Relaxed structures from a DFT study of Mn on Ga's site at the perfect basal screw dislocation in GaN (P63mc)

They can include metastable forms and reference structures, such as a clean host or a free molecule. Learned potentials proposed many of the starting structures, and made any amorphous part.

The defect in the dipole's cell (Ga287MnN288, net moment 4 μB), relaxed in r2SCAN:
576
Lattice="16.6421 -15.5336 1.5917 16.5744 15.5336 -1.592 0 0 12.7345" pbc="T T T"
N 23.265 7.443 -0.685
Ga 10.365 8.082 -0.625
N 12.206 7.45 -0.473
Ga 21.432 8.091 -0.512
N 21.435 10.045 -0.494
Ga 12.208 10.67 -0.489
N 21.426 4.872 -0.393
Ga 12.221 5.5 -0.414
N 17.737 7.459 -0.403
Ga 15.897 8.092 -0.396
N 15.899 10.042 -0.402
Ga 17.738 10.681 -0.396
N 15.904 4.865 -0.307
Ga 17.74 5.509 -0.315
N 17.733 12.632 -0.325
Ga 15.894 13.266 -0.302
N 12.205 2.263 -0.178
Ga 21.371 2.921 -0.201
N 17.72 2.274 -0.121
Ga 15.89 2.916 -0.136
N 15.926 -0.318 0.144
Ga 17.755 0.327 0.124
N 21.425 -0.34 0.227
Ga 12.24 0.317 0.185
N 3.859 2.274 0.205
Ga 29.736 2.915 0.174
N 17.768 -2.905 0.33
Ga 15.929 -2.268 0.304
Ga 23.228 0.332 0.321
N 25.959 2.26 0.274
N 12.246 -2.917 0.391
Ga 21.452 -2.283 0.431
N 10.429 -0.324 0.38
Ga 10.412 -2.269 0.533
N 23.293 -2.901 0.639
Ga 7.61 2.902 0.562
N 7.614 4.852 0.611
Ga 26.044 5.49 0.612
N 10.405 -5.497 0.652
Ga 23.307 -4.854 0.66
N 27.011 -5.5 0.94
Ga 6.701 -4.85 0.938
Ga 24.199 8.083 0.881
N 6.69 -2.894 0.964
N 24.215 4.847 0.984
Ga 9.444 5.489 0.967
N 9.431 7.442 0.953
Ga 27.015 -2.265 1.055
Ga 24.173 2.902 1.05
N 20.499 7.462 1.096
Ga 13.134 8.087 1.126
N 13.136 10.036 1.108
Ga 20.504 10.679 1.114
N 28.849 -2.914 1.198
Ga 4.854 -2.272 1.174
N 27.025 -0.315 1.201
N 9.393 2.248 1.247
N 13.148 4.86 1.203
Ga 20.5 5.513 1.197
N 14.975 7.454 1.196
Ga 18.661 8.096 1.182
N 18.663 10.046 1.187
Ga 14.974 10.676 1.191
Ga 6.645 0.349 1.316
N 18.662 4.872 1.284
Ga 14.982 5.503 1.271
N 14.972 12.626 1.274
Ga 18.658 13.267 1.275
N 4.838 -0.32 1.388
N 32.533 -0.317 1.447
Ga 28.84 0.319 1.397
N 20.444 2.269 1.427
Ga 13.136 2.912 1.405
Ga 1.146 0.328 1.475
N 14.968 2.271 1.472
Ga 18.631 2.922 1.456
N 14.994 -13.263 1.711
Ga 18.679 -12.613 1.746
N 18.675 -0.32 1.745
Ga 14.999 0.322 1.719
N 28.794 2.265 1.75
N 13.175 -0.322 1.792
Ga 20.498 0.333 1.767
Ga 4.794 2.925 1.837
N 18.698 -10.662 1.908
Ga 15.015 -10.03 1.912
N 15.008 -2.909 1.911
Ga 18.688 -2.269 1.917
Ga 26.966 2.915 1.902
N 13.18 -10.673 1.973
Ga 20.535 -10.023 1.997
N 15.009 -8.08 1.989
Ga 18.694 -7.44 2.008
N 18.696 -5.491 2.002
Ga 15.009 -4.858 1.994
N 20.524 -2.909 2.024
Ga 13.17 -2.271 1.957
N 24.284 -0.318 2.039
Ga 9.445 0.319 1.962
N 6.59 2.241 2.024
N 20.534 -8.074 2.096
Ga 13.169 -7.445 2.055
N 13.172 -5.497 2.074
Ga 20.536 -4.859 2.078
N 9.463 -8.092 2.226
N 9.463 -2.906 2.166
Ga 24.244 -2.262 2.24
N 26.993 4.852 2.162
Ga 6.664 5.488 2.193
Ga 24.236 -7.451 2.304
N 24.242 -5.496 2.273
Ga 9.471 -4.857 2.256
N 7.634 -5.494 2.508
Ga 26.079 -4.858 2.518
Ga 7.64 -2.257 2.546
N 23.268 7.442 2.498
N 26.07 -2.906 2.607
N 10.39 4.85 2.6
Ga 23.269 5.489 2.587
Ga 10.366 8.082 2.558
N 12.207 7.45 2.711
Ga 21.431 8.092 2.671
N 21.435 10.045 2.69
Ga 12.21 10.668 2.695
N 3.921 -2.901 2.765
Ga 29.776 -2.271 2.815
N 7.687 -0.313 2.757
Ga 26.047 0.319 2.807
N 23.187 2.238 2.791
Ga 10.379 2.907 2.837
N 21.428 4.874 2.788
Ga 12.221 5.499 2.771
N 17.738 7.459 2.782
Ga 15.898 8.092 2.788
N 15.899 10.042 2.781
Ga 17.739 10.68 2.787
N 15.905 4.865 2.878
Ga 17.741 5.51 2.87
N 17.734 12.631 2.859
Ga 15.895 13.266 2.881
N 2.076 -0.316 3.041
N 29.779 -0.32 2.973
Ga 3.901 0.338 3.028
N 12.206 2.263 3.007
Ga 21.392 2.923 2.966
Ga 31.605 0.322 3.055
N 17.718 2.274 3.072
Ga 15.889 2.916 3.052
N 17.754 -13.259 3.314
Ga 15.922 -12.618 3.318
N 15.924 -0.318 3.33
Ga 17.752 0.327 3.312
N 21.44 -0.324 3.406
Ga 12.241 0.318 3.369
N 3.859 2.274 3.388
Ga 29.737 2.914 3.354
N 15.938 -10.669 3.49
Ga 17.773 -10.026 3.505
N 17.766 -2.904 3.517
Ga 15.928 -2.268 3.488
Ga 23.248 0.345 3.484
N 25.997 2.251 3.499
N 21.464 -10.658 3.59
Ga 12.25 -10.032 3.588
N 17.771 -8.076 3.592
Ga 15.931 -7.442 3.581
N 15.933 -5.493 3.587
Ga 17.771 -4.854 3.585
N 12.246 -2.917 3.575
Ga 21.458 -2.274 3.613
N 10.43 -0.324 3.563
N 12.239 -8.083 3.653
Ga 21.465 -7.444 3.703
N 21.469 -5.492 3.685
Ga 12.244 -4.864 3.671
Ga 10.413 -2.268 3.716
Ga 7.61 2.902 3.745
Ga 10.397 -7.45 3.804
N 10.404 -5.499 3.834
Ga 23.308 -4.852 3.843
N 23.296 -2.897 3.821
N 7.614 4.852 3.795
Ga 26.051 5.493 3.8
N 23.302 -8.092 3.874
N 27.012 -5.5 4.123
Ga 6.701 -4.849 4.121
N 6.69 -2.893 4.148
N 9.431 7.442 4.136
Ga 24.202 8.086 4.067
Ga 27.019 -2.27 4.238
Ga 24.221 2.907 4.233
N 24.223 4.854 4.17
Ga 9.444 5.489 4.15
N 20.501 7.461 4.279
Ga 13.135 8.086 4.31
N 13.138 10.035 4.292
Ga 20.505 10.679 4.298
N 28.852 -2.917 4.381
Ga 4.854 -2.271 4.357
N 27.035 -0.324 4.384
N 9.393 2.248 4.43
N 13.149 4.86 4.387
Ga 20.504 5.513 4.382
N 14.975 7.453 4.38
Ga 18.662 8.095 4.366
N 18.664 10.046 4.371
Ga 14.976 10.675 4.375
Ga 6.644 0.349 4.5
N 18.667 4.872 4.468
Ga 14.984 5.503 4.456
N 14.975 12.625 4.458
Ga 18.658 13.267 4.459
N 4.837 -0.32 4.572
N 32.535 -0.317 4.629
Ga 28.848 0.317 4.581
N 20.472 2.274 4.605
Ga 13.137 2.912 4.59
Ga 18.649 2.922 4.637
Ga 1.148 0.328 4.658
N 14.971 2.272 4.66
N 14.996 -13.263 4.893
Ga 18.679 -12.612 4.928
N 18.685 -0.316 4.927
Ga 15 0.323 4.905
N 28.816 2.262 4.938
N 13.176 -0.322 4.977
Ga 20.509 0.337 4.951
Ga 4.794 2.925 5.021
N 18.698 -10.662 5.09
Ga 15.014 -10.03 5.095
N 15.008 -2.908 5.096
Ga 13.17 -2.271 5.141
Ga 18.691 -2.267 5.1
Ga 9.445 0.319 5.146
Ga 26.994 2.913 5.092
N 13.179 -10.673 5.155
Ga 20.535 -10.022 5.18
N 15.008 -8.08 5.172
Ga 13.168 -7.445 5.238
Ga 18.695 -7.439 5.191
N 18.697 -5.489 5.186
Ga 15.009 -4.857 5.178
N 20.529 -2.903 5.206
N 24.292 -0.312 5.217
N 6.589 2.241 5.207
N 20.534 -8.073 5.28
N 13.172 -5.497 5.257
Ga 20.538 -4.855 5.261
N 9.463 -2.905 5.349
N 27.001 4.854 5.347
N 9.465 -8.089 5.411
Ga 9.472 -4.856 5.439
Ga 24.247 -2.258 5.42
Ga 6.663 5.488 5.376
Ga 24.236 -7.45 5.487
N 24.242 -5.495 5.456
N 7.634 -5.492 5.691
Ga 26.08 -4.859 5.701
Ga 7.64 -2.256 5.729
N 23.27 7.445 5.681
Ga 10.365 8.082 5.742
N 26.071 -2.909 5.789
N 10.389 4.85 5.783
Ga 23.276 5.493 5.775
N 3.921 -2.902 5.949
N 7.687 -0.312 5.94
N 12.207 7.45 5.895
Ga 21.433 8.092 5.856
N 21.436 10.045 5.873
Ga 12.21 10.667 5.878
Ga 29.779 -2.273 5.999
Ga 26.057 0.322 5.981
N 23.207 2.242 5.983
Ga 10.378 2.907 6.021
N 21.435 4.877 5.973
Ga 12.221 5.5 5.954
N 17.739 7.458 5.965
Ga 15.899 8.091 5.972
N 15.9 10.041 5.966
Ga 17.739 10.68 5.971
N 17.734 12.631 6.043
N 15.91 4.864 6.062
Ga 17.746 5.507 6.055
Ga 15.895 13.265 6.066
N 2.076 -0.316 6.226
N 29.786 -0.324 6.156
Ga 3.901 0.338 6.212
Ga 31.61 0.321 6.239
N 12.205 2.263 6.19
Ga 15.901 2.915 6.236
Ga 21.414 2.928 6.153
N 17.738 2.276 6.257
N 17.757 -13.259 6.497
Ga 15.926 -12.618 6.499
N 15.931 -0.316 6.513
Ga 17.761 0.328 6.496
Ga 29.754 2.915 6.536
N 21.449 -0.319 6.589
Ga 12.24 0.318 6.553
N 3.859 2.274 6.572
N 15.939 -10.669 6.672
Ga 17.774 -10.025 6.688
N 17.77 -2.901 6.7
Ga 15.93 -2.267 6.672
N 10.429 -0.324 6.747
Ga 23.259 0.347 6.668
N 26.015 2.251 6.677
N 21.464 -10.658 6.774
Ga 12.256 -10.03 6.773
N 12.242 -8.081 6.837
N 17.772 -8.075 6.776
Ga 15.932 -7.441 6.764
N 15.934 -5.491 6.771
Ga 17.773 -4.852 6.769
N 12.246 -2.916 6.759
Ga 21.462 -2.27 6.796
Ga 21.465 -7.442 6.886
N 21.47 -5.489 6.868
Ga 12.244 -4.863 6.854
Ga 10.413 -2.268 6.9
Ga 7.61 2.903 6.929
Ga 10.4 -7.447 6.989
N 10.405 -5.496 7.017
Ga 23.309 -4.849 7.026
N 23.3 -2.893 7.002
N 7.613 4.852 6.979
Ga 26.059 5.498 6.985
N 23.302 -8.091 7.057
N 27.012 -5.499 7.307
Ga 6.701 -4.847 7.305
N 6.69 -2.892 7.331
Ga 9.444 5.489 7.334
N 9.431 7.442 7.32
Ga 24.203 8.088 7.251
Ga 27.021 -2.274 7.418
Ga 24.255 2.92 7.419
N 24.232 4.862 7.353
Ga 4.854 -2.271 7.541
N 20.502 7.462 7.463
Ga 13.135 8.086 7.494
Ga 18.663 8.095 7.549
N 13.137 10.035 7.477
Ga 20.505 10.68 7.482
N 28.854 -2.919 7.564
N 27.042 -0.33 7.558
N 9.392 2.248 7.614
N 13.149 4.86 7.57
Ga 14.984 5.503 7.638
Ga 20.51 5.513 7.569
N 14.975 7.453 7.563
N 18.664 10.046 7.554
Ga 14.975 10.675 7.558
N 14.973 12.625 7.642
Ga 18.658 13.267 7.643
Ga 6.644 0.349 7.684
N 18.673 4.87 7.653
N 4.837 -0.319 7.755
N 32.535 -0.318 7.815
Ga 1.148 0.328 7.843
Ga 28.854 0.315 7.761
N 14.971 2.271 7.838
N 20.509 2.28 7.803
Ga 13.137 2.912 7.771
Ga 18.668 2.921 7.826
N 15.008 -13.264 8.077
Ga 18.679 -12.613 8.112
N 18.696 -0.312 8.112
Ga 15.001 0.323 8.086
Ga 20.524 0.34 8.14
N 28.833 2.259 8.116
N 13.176 -0.322 8.159
Ga 4.794 2.925 8.204
N 13.185 -10.672 8.339
N 18.698 -10.662 8.274
Ga 15.018 -10.029 8.279
N 15.009 -2.908 8.278
Ga 13.171 -2.271 8.324
Ga 18.695 -2.264 8.284
Ga 9.445 0.319 8.33
Ga 27.017 2.913 8.257
Ga 20.535 -10.022 8.364
N 15.01 -8.079 8.356
Ga 13.17 -7.444 8.422
Ga 18.695 -7.438 8.375
N 13.173 -5.496 8.44
N 18.699 -5.488 8.369
Ga 15.01 -4.857 8.361
Ga 20.539 -4.853 8.444
N 20.533 -2.9 8.389
N 24.288 -0.306 8.407
N 6.589 2.241 8.391
N 20.534 -8.074 8.463
N 9.463 -2.904 8.533
N 27.007 4.853 8.53
N 9.468 -8.085 8.594
N 24.242 -5.494 8.639
Ga 9.473 -4.855 8.623
Ga 24.246 -2.255 8.604
Ga 6.663 5.488 8.56
Ga 24.236 -7.45 8.67
N 7.635 -5.49 8.874
Ga 26.079 -4.857 8.885
Ga 7.64 -2.257 8.913
N 23.268 7.451 8.86
Ga 10.365 8.082 8.925
N 26.07 -2.905 8.972
N 10.389 4.85 8.966
Ga 23.288 5.491 8.972
Ga 21.434 8.093 9.039
N 3.921 -2.901 9.132
N 7.686 -0.312 9.124
Ga 26.066 0.315 9.146
Ga 12.221 5.5 9.137
N 12.206 7.45 9.078
N 17.738 7.458 9.147
N 15.899 10.042 9.149
N 21.435 10.047 9.057
Ga 12.208 10.669 9.062
Ga 29.777 -2.274 9.183
N 23.264 2.264 9.211
Ga 10.379 2.907 9.203
N 15.907 4.865 9.244
N 21.439 4.882 9.161
Ga 17.743 5.509 9.235
Ga 15.898 8.092 9.155
Ga 17.738 10.68 9.155
N 17.733 12.631 9.227
Ga 15.894 13.266 9.249
N 29.78 -0.324 9.344
N 2.076 -0.316 9.41
Ga 3.901 0.338 9.396
Ga 31.606 0.321 9.424
N 12.205 2.263 9.372
N 17.727 2.275 9.429
Ga 15.896 2.916 9.414
Ga 21.433 2.942 9.367
N 17.758 -13.26 9.682
Ga 15.928 -12.619 9.687
N 15.93 -0.317 9.695
Ga 12.24 0.318 9.736
Ga 17.759 0.329 9.676
Ga 29.749 2.914 9.723
N 21.463 -0.312 9.779
N 26.019 2.241 9.805
N 3.86 2.274 9.756
N 15.94 -10.669 9.857
Ga 17.775 -10.025 9.872
Ga 15.932 -7.441 9.948
N 12.246 -2.916 9.942
N 17.769 -2.902 9.881
Ga 15.93 -2.267 9.854
N 10.429 -0.324 9.93
Ga 23.281 0.336 9.891
N 21.463 -10.658 9.957
Ga 12.258 -10.029 9.957
N 12.244 -8.08 10.02
N 17.772 -8.076 9.959
N 15.934 -5.492 9.954
Ga 12.245 -4.863 10.038
Ga 17.773 -4.853 9.952
Ga 21.465 -2.269 9.981
Ga 21.465 -7.444 10.069
N 21.47 -5.492 10.051
Ga 10.413 -2.268 10.084
Ga 7.61 2.902 10.113
N 23.302 -8.092 10.24
Ga 10.402 -7.447 10.174
N 10.406 -5.495 10.201
Ga 23.309 -4.851 10.209
N 23.3 -2.895 10.186
N 7.614 4.852 10.162
Ga 26.038 5.491 10.164
Ga 24.203 8.08 10.434
N 27.011 -5.499 10.49
Ga 6.701 -4.849 10.49
N 6.69 -2.893 10.515
N 24.229 4.861 10.53
Ga 9.444 5.489 10.517
N 9.431 7.442 10.503
Ga 27.015 -2.268 10.605
N 20.5 7.463 10.646
N 28.849 -2.916 10.749
Ga 4.854 -2.272 10.725
Mn 24.3 2.788 10.693
N 14.975 7.454 10.747
Ga 13.134 8.087 10.677
Ga 18.661 8.096 10.732
N 13.136 10.037 10.66
N 18.663 10.046 10.738
Ga 14.974 10.676 10.742
Ga 20.504 10.68 10.665
N 27.026 -0.321 10.75
N 9.393 2.248 10.797
N 13.148 4.86 10.753
N 18.664 4.873 10.834
Ga 14.983 5.503 10.821
Ga 20.502 5.515 10.752
N 14.971 12.626 10.825
Ga 18.658 13.267 10.826
N 4.837 -0.32 10.939
Ga 6.644 0.349 10.867
Ga 28.84 0.314 10.947
N 32.533 -0.318 11
Ga 1.146 0.328 11.027
N 14.969 2.271 11.02
N 20.463 2.273 10.964
Ga 13.136 2.912 10.954
Ga 18.643 2.923 11
N 15.004 -13.264 11.264
Ga 18.679 -12.613 11.298
N 13.176 -0.322 11.343
N 18.686 -0.317 11.293
Ga 15 0.322 11.268
Ga 20.511 0.337 11.319
N 28.804 2.262 11.299
Ga 4.794 2.925 11.388
Ga 26.99 2.922 11.442
N 13.184 -10.674 11.525
N 18.698 -10.662 11.458
Ga 15.018 -10.03 11.463
Ga 20.535 -10.023 11.548
N 15.01 -8.08 11.54
Ga 15.01 -4.857 11.545
N 15.009 -2.908 11.461
Ga 13.171 -2.271 11.508
Ga 18.692 -2.267 11.466
Ga 9.445 0.319 11.513
N 20.534 -8.074 11.646
Ga 13.17 -7.444 11.606
Ga 18.694 -7.44 11.558
N 13.172 -5.496 11.624
N 18.697 -5.49 11.552
Ga 20.537 -4.858 11.626
N 20.529 -2.908 11.567
N 24.281 -0.324 11.606
N 6.589 2.241 11.575
N 9.463 -2.906 11.717
N 27.002 4.855 11.713
Ga 6.664 5.488 11.744
N 9.47 -8.084 11.776
N 24.241 -5.495 11.824
Ga 9.472 -4.858 11.807
Ga 24.244 -2.268 11.794
Ga 24.236 -7.45 11.854
N 7.635 -5.494 12.059
Ga 26.08 -4.859 12.07
Ga 7.64 -2.257 12.097
N 10.389 4.85 12.15
Ga 23.275 5.477 12.117
N 26.07 -2.908 12.159
N 3.921 -2.901 12.316
N 7.687 -0.313 12.308
Ga 29.775 -2.271 12.366
Ga 26.04 0.317 12.351
N 23.122 2.194 12.379
Ga 10.379 2.907 12.387
N 29.776 -0.32 12.526
N 2.076 -0.316 12.593
Ga 3.901 0.338 12.58
Ga 31.603 0.322 12.607
N 17.756 -13.26 12.867
Ga 15.925 -12.618 12.872
N 15.939 -10.669 13.042
N 21.464 -10.658 13.141
Ga 12.255 -10.028 13.139
Ga 17.774 -10.026 13.056
N 17.771 -8.077 13.143
Ga 15.932 -7.442 13.132
N 15.933 -5.493 13.138
Ga 17.772 -4.855 13.135
N 12.243 -8.08 13.204
N 21.467 -5.492 13.235
Ga 12.244 -4.864 13.222
Ga 21.465 -7.445 13.254
N 23.302 -8.092 13.424
Ga 10.399 -7.45 13.355
